Simulation summary

Formula & Space group & Method & Shear modulus of elasticity [GPa] & Young's modulus of elasticity [GPa] \\
\hline
Sc2Ge2O7 & P21/m & r2SCAN & 62 & 157 \\
ZrWRe & Imma, #74 & r2SCAN & 80 & 217 \\